Calculated properties

HSE06 hybrid DFT predicts that Hf3NbC2Si2 (P3m1) (remark: doubtful: it includes the strain energy of another functional's geometry) has a ΔHf of -0.8 eV per atom.